Simulation summary

O migration along the Σ5 (210)[001] symmetric tilt grain boundary in fcc Ir by r²SCAN (remark: this method missed its lab check) → segregation energy from its most stable site in bulk Ir (negative if bound) -1.36 eV